interstitial O near the Al$_2$O$_3$/Al$_{0.25}$Ga$_{0.75}$N(0001) interface, 4.8 Å into the Al0.25Ga0.75N from interface 1, the Ga face, (0001), of Al0.25Ga0.75N against Al2O3, bonded to 2 Al + 2 Ga at charge +2, bonded to 3 Al at charge -2; r2SCAN meta-GGA (remark: one site in one model; shallow levels aren't counted; includes a wider rearrangement of the stack; the defect moves or rebonds away from this site); stable charge with the Fermi level at the VBM of Al0.25Ga0.75N: 2 e; stable charge with the Fermi level at the CBM of Al0.25Ga0.75N: -2 e